Crystal & Symmetry & Functional & Remark & Formation enthalpy [eV per atom] & experiment \\
\hline
Cl2 I1 Rb1 Sn1 & P2$_{1}$/m & PET-MAD-S 1.6 (machine-learned potential) & - & -1.48 & - \\
LaYSc6 & P-6m2 & r2SCAN & - & 0.04 & - \\
rubidium platinum telluride (Rb$_{2}$PtTe$_{2}$) & Immm & PET-OMat-S (machine-learned potential) & - & -0.82 & - \\
ordered Sn$_{0.5}$Ge$_{0.5}$Si$_{2}$N$_{4}$ & Pm & WC & doubtful: it includes the strain energy of another functional's geometry & -0.70 & - \\
OII-hafnium dioxide & - & MACE-MPA-0 (machine-learned potential) & - & -3.60 & HfO2 (monoclinic, P21/c): formation enthalpy -1144.7 kJ/mol (298 K) \\
ordered Mg$_{6}$ZnIn$_{1.5}$Ga$_{0.5}$ & P$\bar{6}$ & r2SCAN & - & -0.11 & - \\
zirconium titanium niobium nitride (Zr$_{2}$Ti$_{4}$NbN$_{7}$) & R$\bar{3}$m & optB88-vdW & doubtful: it includes the strain energy of another functional's geometry & -1.80 & - \\
ordered In$_{0.2}$Al$_{0.8}$P$_{0.4}$As$_{0.6}$ & Imm2 & MACE-MPA-0+D3(BJ) (machine-learned potential) & - & -0.42 & - \\
ScAsTe & Pnma & r2SCAN & - & -1.12 & - \\
CrRh intermetallic & Cmmm & PBEsol & - & -0.07 & - \\
diiridium trisulfide & Pbcn & LDA & doubtful: it includes the strain energy of another functional's geometry & -0.62 & formation enthalpy -0.485 eV/atom \\
In3GaAl8As12 & Cm & PET-OMAD-S (machine-learned potential) & - & -0.36 & - \\